DFT results

| Formula | Space group | Theory | Remark | Frequency of the lowest Γ-point optical mode (negative values denote imaginary frequencies) [cm⁻¹] |
|---|---|---|---|---|
| tetragonal CoCuAl3 | I4mm, No. 107 | PET-OMat-S (machine-learned potential) | doubtful: it relaxed to a cell whose proportions differ from the given one's by over 8% | 136.2 |
| Sc5SeTe4 | R-3m | PBEsol | - | 61.17 |
| tetragonal Rb2Cd2SbBi | P4mm, No. 99 | PET-MAD-S 1.6 (machine-learned potential) | - | 40.93 |
| rhombohedral HgInPSe | R3m, No. 160 | SOGGA | - | 28.80 |
| monoclinic LiMgSc8Au2Zn4 | P2/m, No. 10 | PET-OMat-S (machine-learned potential) | - | 35.64 |
| tetragonal TiFeBC | P4/nmm, No. 129 | MACE-MPA-0 (machine-learned potential) | not the ground state | 124.5 |
| tetragonal Sc2MnNi | P4/mmm, No. 123 | PET-OMat-S (machine-learned potential) | - | 142.7 |
| triclinic C5H4P2O3Te2 | P-1, No. 2 | rVV10 | - | -80.58 |